DFT results

crystal  space group  theory  result
Pd₈Ca₃Ba  P3m1  DFT-r2SCAN  ε2 at 0.5 eV excluding the intraband (Drude) term 27; ε2 at 0.75 eV excluding the intraband (Drude) term 33; ε2 at 1 eV excluding the intraband (Drude) term 37; ε2 at 1.25 eV excluding the intraband (Drude) term 32; ε2 at 1.5 eV excluding the intraband (Drude) term 25; ε2 at 2 eV excluding the intraband (Drude) term 19
NbTi₄B₆  Cmmm  DFT-r2SCAN  ε2 at 0.5 eV excluding the intraband (Drude) term 43; ε2 at 0.75 eV excluding the intraband (Drude) term 31; ε2 at 1 eV excluding the intraband (Drude) term 27; ε2 at 1.25 eV excluding the intraband (Drude) term 25; ε2 at 1.5 eV excluding the intraband (Drude) term 25; ε2 at 2 eV excluding the intraband (Drude) term 20
Pd₇LaAs₂  I4/mmm  DFT-r2SCAN  ε2 at 3 eV excluding the intraband (Drude) term 13; ε2 at 5 eV excluding the intraband (Drude) term 8.7
Ti₄AsPN₂  P-6m2  DFT-r2SCAN  ε2 at 0.5 eV excluding the intraband (Drude) term 62; ε2 at 0.75 eV excluding the intraband (Drude) term 51; ε2 at 1 eV excluding the intraband (Drude) term 38; ε2 at 1.25 eV excluding the intraband (Drude) term 31; ε2 at 1.5 eV excluding the intraband (Drude) term 29; ε2 at 2 eV excluding the intraband (Drude) term 23
Al₅Cu₂  C2/c  DFT-r2SCAN  ε2 at 0.5 eV excluding the intraband (Drude) term 111; ε2 at 0.75 eV excluding the intraband (Drude) term 104; ε2 at 1 eV excluding the intraband (Drude) term 82; ε2 at 1.25 eV excluding the intraband (Drude) term 61; ε2 at 1.5 eV excluding the intraband (Drude) term 51; ε2 at 2 eV excluding the intraband (Drude) term 40
ZnRhYSi₂  I-4m2  DFT-r2SCAN  ε2 at 0.5 eV excluding the intraband (Drude) term 29; ε2 at 0.75 eV excluding the intraband (Drude) term 32; ε2 at 1 eV excluding the intraband (Drude) term 39; ε2 at 1.25 eV excluding the intraband (Drude) term 24; ε2 at 1.5 eV excluding the intraband (Drude) term 20; ε2 at 2 eV excluding the intraband (Drude) term 17
CrAlB4  Immm  DFT-r2SCAN  ε2 at 3 eV excluding the intraband (Drude) term 12; ε2 at 5 eV excluding the intraband (Drude) term 12
In₂CuMg₆  P-62m  DFT-r2SCAN  ε2 at 3 eV excluding the intraband (Drude) term 7.6; ε2 at 5 eV excluding the intraband (Drude) term 1.6
Al₂Ni₉Ta  P4/mmm  DFT-r2SCAN  ε2 at 0.5 eV excluding the intraband (Drude) term 26; ε2 at 0.75 eV excluding the intraband (Drude) term 40; ε2 at 1 eV excluding the intraband (Drude) term 47; ε2 at 1.25 eV excluding the intraband (Drude) term 59; ε2 at 1.5 eV excluding the intraband (Drude) term 62; ε2 at 2 eV excluding the intraband (Drude) term 27
Hf₄CAs₂N  P-3m1  DFT-r2SCAN  ε2 at 0.5 eV excluding the intraband (Drude) term 38; ε2 at 0.75 eV excluding the intraband (Drude) term 19; ε2 at 1 eV excluding the intraband (Drude) term 19; ε2 at 1.25 eV excluding the intraband (Drude) term 21; ε2 at 1.5 eV excluding the intraband (Drude) term 21; ε2 at 2 eV excluding the intraband (Drude) term 16
Zr4CuN2  Cmcm  DFT-r2SCAN  ε2 at 0.5 eV excluding the intraband (Drude) term 44; ε2 at 0.75 eV excluding the intraband (Drude) term 37; ε2 at 1 eV excluding the intraband (Drude) term 30; ε2 at 1.25 eV excluding the intraband (Drude) term 27; ε2 at 1.5 eV excluding the intraband (Drude) term 22; ε2 at 2 eV excluding the intraband (Drude) term 18
Ti2Pd3Cu2  C2/m  DFT-r2SCAN  ε2 at 0.5 eV excluding the intraband (Drude) term 51; ε2 at 0.75 eV excluding the intraband (Drude) term 38; ε2 at 1 eV excluding the intraband (Drude) term 37; ε2 at 1.25 eV excluding the intraband (Drude) term 32; ε2 at 1.5 eV excluding the intraband (Drude) term 29; ε2 at 2 eV excluding the intraband (Drude) term 26
V3Au  Cmmm  DFT-r2SCAN  ε2 at 0.5 eV excluding the intraband (Drude) term 97; ε2 at 0.75 eV excluding the intraband (Drude) term 70; ε2 at 1 eV excluding the intraband (Drude) term 53; ε2 at 1.25 eV excluding the intraband (Drude) term 46; ε2 at 1.5 eV excluding the intraband (Drude) term 36; ε2 at 2 eV excluding the intraband (Drude) term 26
ZnC  P6₃/mmc  r2SCAN+rVV10  ε2 at 3 eV excluding the intraband (Drude) term 11; ε2 at 5 eV excluding the intraband (Drude) term 6.3
Al₃Ag  Pmmn  DFT-r2SCAN  ε2 at 3 eV excluding the intraband (Drude) term 11; ε2 at 5 eV excluding the intraband (Drude) term 1.9
PdY₄Ge₃  Pmm2  DFT-r2SCAN  ε2 at 3 eV excluding the intraband (Drude) term 12; ε2 at 5 eV excluding the intraband (Drude) term 8.5
IrYB  P-6m2  DFT-r2SCAN  ε2 at 3 eV excluding the intraband (Drude) term 14; ε2 at 5 eV excluding the intraband (Drude) term 7.6
NiTeSe₃  C2/m  DFT-r2SCAN  ε2 at 0.5 eV excluding the intraband (Drude) term 45; ε2 at 0.75 eV excluding the intraband (Drude) term 44; ε2 at 1 eV excluding the intraband (Drude) term 33; ε2 at 1.25 eV excluding the intraband (Drude) term 30; ε2 at 1.5 eV excluding the intraband (Drude) term 27; ε2 at 2 eV excluding the intraband (Drude) term 18
Cu₃PtPd₃  R-3  DFT-r2SCAN  ε2 at 0.5 eV excluding the intraband (Drude) term 105; ε2 at 0.75 eV excluding the intraband (Drude) term 73; ε2 at 1 eV excluding the intraband (Drude) term 49; ε2 at 1.25 eV excluding the intraband (Drude) term 38; ε2 at 1.5 eV excluding the intraband (Drude) term 29; ε2 at 2 eV excluding the intraband (Drude) term 18
Ni₃BaGe₂  P6₃/mmc  DFT-r2SCAN  ε2 at 0.5 eV excluding the intraband (Drude) term 42; ε2 at 0.75 eV excluding the intraband (Drude) term 22; ε2 at 1 eV excluding the intraband (Drude) term 20; ε2 at 1.25 eV excluding the intraband (Drude) term 16; ε2 at 1.5 eV excluding the intraband (Drude) term 12; ε2 at 2 eV excluding the intraband (Drude) term 10
Bi₂CdSr  I4/mmm  r2SCAN+rVV10  ε2 at 3 eV excluding the intraband (Drude) term 17; ε2 at 5 eV excluding the intraband (Drude) term 6.3
antiperovskite InLa₃O  Pm-3m  r2SCAN+rVV10  ε2 at 0.5 eV excluding the intraband (Drude) term 31; ε2 at 0.75 eV excluding the intraband (Drude) term 27; ε2 at 1 eV excluding the intraband (Drude) term 27; ε2 at 1.25 eV excluding the intraband (Drude) term 24; ε2 at 1.5 eV excluding the intraband (Drude) term 29; ε2 at 2 eV excluding the intraband (Drude) term 18
Pt₄ScCa₃  P4/mmm  DFT-r2SCAN  ε2 at 3 eV excluding the intraband (Drude) term 5.2; ε2 at 5 eV excluding the intraband (Drude) term 7.7
ScNi2Al5  Immm  DFT-r2SCAN  ε2 at 3 eV excluding the intraband (Drude) term 15; ε2 at 5 eV excluding the intraband (Drude) term 7.7